DFT results

formula & symmetry & case & theory & remark & result \\
\hline
PbO2 & Pnma & +1.5% biaxial strain in the (010) plane, other dimensions held & DFT-r2SCAN & - & mean nearest-neighbor separation 2.229 Å; shortest center-to-vertex distance in the Pb coordination polyhedron 2.214 Å; maximum distance from Pb to its first-shell neighbors 2.345 Å \\
B2 AlPd & Pm$\bar{3}$m & (001) plane strained biaxially by +1.6%, remaining dimensions unchanged & DFT-r2SCAN & - & mean nearest-neighbor separation 2.671 Å; shortest center-to-vertex distance in the Al coordination polyhedron 2.671 Å; maximum distance from Al to its first-shell neighbors 2.671 Å \\
Zn$_{3}$CuPt$_{4}$ & I4/mmm & (110) plane strained biaxially by +3%, remaining dimensions unchanged & DFT-r2SCAN & - & mean nearest-neighbor separation 2.707 Å; shortest center-to-vertex distance in the Pt coordination polyhedron 2.705 Å; maximum distance from Pt to its first-shell neighbors 2.925 Å \\
LaWO4 & C2/c & +2% biaxial strain in the (010) plane, other dimensions held & DFT-r2SCAN & - & mean nearest-neighbor separation 2.001 Å; shortest center-to-vertex distance in the O coordination polyhedron 1.863 Å; maximum distance from O to its first-shell neighbors 2.274 Å \\
ZrVMoN3 & I4mm & on the lattice of ZrTiMoN3 & DFT-r2SCAN & doubtful: the cells may be in different spin or electronic states, so their differences needn't come from the stated change & mean nearest-neighbor separation 2.103 Å; mean bond length between the V site and its 6 nearest neighbours 2.201 Å \\
LiP$_{3}$O$_{8}$ & C2/m & same cell size and shape as LiAs$_{3}$O$_{8}$ & DFT-r2SCAN & - & mean nearest-neighbor separation 1.599 Å; mean first-shell distance ⟨R⟩ for the P site 1.651 Å \\
TaNb3As4 & Cm & on the lattice of TaNb3P4 & DFT-r2SCAN & - & mean nearest-neighbor separation 2.538 Å; mean bond length between the As site and its 6 nearest neighbours 2.539 Å \\
AlAuO$_{2}$ & I$\bar{4}$2d & same cell size and shape as AgAlO$_{2}$ & DFT-r2SCAN & - & mean nearest-neighbor separation 1.917 Å; mean bond length between the Au site and its 4 nearest neighbours 2.417 Å \\
NiGe2 & Cmce & +1.5% shear strain between [100] and [010] & DFT-r2SCAN & - & mean nearest-neighbor separation 2.476 Å; shortest center-to-vertex distance in the Ge coordination polyhedron 2.473 Å; maximum distance from Ge to its first-shell neighbors 3.062 Å \\
Ni$_{4}$PdMn & F$\bar{4}$3m & collinear uudd ordering & DFT-PBEsol & - & mean nearest-neighbor separation 2.447 Å \\
V3AuN & P4/mmm & on the lattice of Mn3AuN & DFT-PBEsol & - & mean nearest-neighbor separation 2.090 Å; mean bond length between the V site and its 2 nearest neighbours 1.939 Å \\
beta1-Ni$_{3}$Si & - & (110) plane strained biaxially by +2%, remaining dimensions unchanged & DFT-r2SCAN & - & mean nearest-neighbor separation 2.450 Å; shortest center-to-vertex distance in the Si coordination polyhedron 2.450 Å; maximum distance from Si to its first-shell neighbors 2.499 Å \\
Au$_{6}$PdTi & C2/m & +2% [100] uniaxial strain, lateral dimensions fixed & DFT-r2SCAN & - & mean nearest-neighbor separation 2.850 Å; shortest center-to-vertex distance in the Ti coordination polyhedron 2.845 Å; maximum distance from Ti to its first-shell neighbors 2.929 Å \\
Co$_{5}$W & Cmmm & same cell size and shape as MnCo$_{5}$ & DFT-PBEsol & - & mean nearest-neighbor separation 2.417 Å; mean bond length between the W site and its 12 nearest neighbours 2.479 Å \\
Al$_{6}$AsP$_{5}$ & Cm & +2% [001] uniaxial strain, lateral dimensions fixed & DFT-r2SCAN & - & mean nearest-neighbor separation 2.387 Å; shortest center-to-vertex distance in the As coordination polyhedron 2.444 Å; maximum distance from As to its first-shell neighbors 2.464 Å \\
ZnCoBa$_{2}$O$_{2}$S$_{2}$ & P3m1 & same cell size and shape as Sr$_{2}$CoZnO$_{2}$S$_{2}$ & DFT-HSE06 & - & mean nearest-neighbor separation 2.129 Å \\
CdNaF$_{3}$ & R3c & same cell size and shape as NaHgF$_{3}$ & DFT-PBEsol & - & mean nearest-neighbor separation 2.245 Å; mean bond length between the Cd site and its 6 nearest neighbours 2.254 Å \\
MgSn2As2 & Cmc21 & on the lattice of MgSn2Sb2 & DFT-PBEsol & - & mean nearest-neighbor separation 2.781 Å; mean first-shell distance ⟨R⟩ for the As site 3.054 Å \\
PtRh$_{4}$Ti$_{5}$ & P4/mmm & same cell size and shape as Ti$_{5}$Co$_{4}$Pt & DFT-r2SCAN & - & mean nearest-neighbor separation 2.607 Å; mean first-shell distance ⟨R⟩ for the Rh site 2.696 Å \\
Sn$_{2}$Nb & Fddd & (001) plane strained biaxially by +1.6%, remaining dimensions unchanged & DFT-r2SCAN & - & mean nearest-neighbor separation 2.921 Å; shortest center-to-vertex distance in the Sn coordination polyhedron 2.885 Å; maximum distance from Sn to its first-shell neighbors 3.715 Å \\
TaLaO$_{4}$ & Pbca & (001) plane strained biaxially by +2.4%, remaining dimensions unchanged & DFT-HSE06 & - & mean nearest-neighbor separation 2.027 Å; shortest center-to-vertex distance in the Ta coordination polyhedron 1.905 Å; maximum distance from Ta to its first-shell neighbors 2.176 Å \\
Al$_{2}$Ca$_{6}$O & Fm$\bar{3}$m & same cell size and shape as Ca$_{6}$In$_{2}$O & DFT-r2SCAN & - & mean nearest-neighbor separation 2.657 Å; mean bond length between the Al site and its 12 nearest neighbours 3.521 Å \\
Au2AsSe & R-3m & on the lattice of Au2SbSe & DFT-r2SCAN & - & mean nearest-neighbor separation 2.771 Å; mean bond length between the As site and its 6 nearest neighbours 2.750 Å \\
AlLiCs$_{2}$H$_{6}$ & Fm$\bar{3}$m & same cell size and shape as Rb$_{2}$LiAlH$_{6}$ & DFT-HSE06 & - & mean nearest-neighbor separation 2.041 Å; mean bond length between the Cs site and its 12 nearest neighbours 2.861 Å \\
CrS$_{2}$ & C2/m & same cell size and shape as TiS$_{2}$ & rev-vdW-DF2 & - & mean nearest-neighbor separation 2.365 Å; mean bond length between the Cr site and its 6 nearest neighbours 2.365 Å \\
Pd2PtSn4 & C2/m & on the lattice of Pd2NiSn4 & DFT-r2SCAN & - & mean nearest-neighbor separation 2.661 Å; mean bond length between the Pt site and its 8 nearest neighbours 2.738 Å \\
IrLa$_{2}$O$_{5}$ & I4/m & (100) plane strained biaxially by +1.6%, remaining dimensions unchanged & DFT-r2SCAN & - & mean nearest-neighbor separation 2.115 Å; shortest center-to-vertex distance in the Ir coordination polyhedron 1.935 Å; maximum distance from Ir to its first-shell neighbors 1.941 Å \\
CdSn2O2I2 & C2/m & on the lattice of CdSn2O2Br2 & r2SCAN+rVV10 & - & mean nearest-neighbor separation 2.390 Å; mean bond length between the I site and its 2 nearest neighbours 2.916 Å \\
Cu$_{6}$CoPt & P4/mmm & (001) plane strained biaxially by +2.4%, remaining dimensions unchanged & DFT-PBEsol & - & mean nearest-neighbor separation 2.552 Å; shortest center-to-vertex distance in the Cu coordination polyhedron 2.527 Å; maximum distance from Cu to its first-shell neighbors 2.632 Å \\
BiCdBaH & P4/nmm & same cell size and shape as BaCdBiF & DFT-PBEsol & - & mean nearest-neighbor separation 2.846 Å; mean bond length between the H site and its 4 nearest neighbours 2.693 Å \\
InAuS$_{2}$ & P4$_{2}$/m & (001) plane strained biaxially by +1%, remaining dimensions unchanged & DFT-HSE06 & - & mean nearest-neighbor separation 2.351 Å; shortest center-to-vertex distance in the S coordination polyhedron 2.299 Å; maximum distance from S to its first-shell neighbors 2.505 Å \\
RbCaCl3 (rubidium calcium chloride) & P4/mbm & in the unit cell of RbSrCl3 & DFT-HSE06 & - & mean nearest-neighbor separation 2.977 Å; mean bond length between the Ca site and its 6 nearest neighbours 2.821 Å \\